ordered In₀.₅Ga₀.₅Sb₀.₅As₀.₅ (112̄0) [R3m, rhombohedral], 10.8 Å thick film | PET-OMat-S+D3(BJ) (machine-learned potential) | surface energy γ 0.66 J/m²
ordered Sn₀.₅Si₀.₅O₂ (100) [P4̄2₁m, tetragonal], 9.1 Å thick film | PET-MAD-S 1.6 (machine-learned potential) | surface energy γ 1.08 J/m²
gallium aluminum oxide (GaAlO₃) [R3̄, rhombohedral], (0001) face, 13.4 Å thick film | WC (remark: doubtful: it includes the strain energy of another functional's geometry) | surface energy γ 1.34 J/m²
TlAlPAs [P3m1], (11-20) surface, 4.1 Å film | PBE+D3 (remark: doubtful: it includes the strain energy of another functional's geometry) | surface energy γ 0.50 J/m²
ilmenite-type LiNbO3 [R-3], (0001) surface, 18.5 Å film | vdW-DF (remark: doubtful: it includes the strain energy of another functional's geometry) | surface energy γ 0.51 J/m²
In₃NP₂ (112̄0) [P3m1, trigonal], 3.9 Å thick film | r2SCAN+D4 | surface energy γ 0.58 J/m²
barium manganese phosphide (BaMn₂P₂) [I4/mmm, tetragonal], (101) face, 7.2 Å thick film | vdW-DF-C09 (remark: doubtful: it includes the strain energy of another functional's geometry) | surface energy γ 1.65 J/m²
hafnium molybdenum nitride (HfMoN₂) [P6̄m2, hexagonal], (112̄0) face, 4.5 Å thick film | PET-OMat-S (machine-learned potential) | surface energy γ 1.19 J/m²